DFT (r2SCAN) predicts that orthorhombic CaY2S4 in Cmcm has a distance to the next valence band of 0.13 eV.